Computed values

Within HSE06@PBE, InGaSe2 in P63mc is found to have a calculated VBM–CBM gap of 1.08 eV. Within HSE, the (11-20) surface of Hg3SSeTe in P3m1 (6.7 Å film) is found to have a calculated min. direct gap of 1.422 eV. Within GGA-PBEsol, monoclinic YNbO4 (yttrium niobate) in #13 is found to have a hole eff. mass (directional harmonic avg.) of 1.732 mₑ. Within r²SCAN, a neutral Al vacancy (site 1 of 2) in ScAl2InO6 in R3 (40-atom cell) is found to have an average outward displacement of the defect's nearest neighbors of 0.181 Å and a largest displacement magnitude among host-lattice atoms of 0.359 Å. Within GGA-PBE, the (100) facet of orthorhombic HfZrGe2 (hafnium zirconium germanide) in #59 (d_slab = 6.0 Å) is found to have a work function φ of 4.04 eV. Within optB88-vdW, trigonal CdSnSb2 (cadmium tin antimonide) in #156 is found to have a V/N of 37.3 Å³/atom. Ca3LaSn2 in P-3m1 was studied in r²SCAN, where its enthalpy of formation equals -0.71 eV/atom. Within HSE06@PBE, the (010) surface of TlBS3 in P21/c (17.6 Å film) is found to have a calculated min. direct gap of 2.959 eV.